crystal  theory  minimum distance across the interface d_min [Å]  interface dipole potential step ΔV [eV]
boron nitride (100) (F-43m) covered by SRO(101) (Pnma)  r²SCAN+rVV10  1.36  -0.01